DFT results

## ZrAuGa [F-43m, cubic], (110)-oriented surface, thickness t = 8.8 Å
r²SCAN results
surface energy: 1.90 J m-2

## CaNiGa<sub>2</sub> [Cmcm, orthorhombic], (110)-oriented surface, thickness t = 3.7 Å
HSE06 results
remark: doubtful: it includes the strain energy of another functional's geometry
surface energy: 1.08 J m-2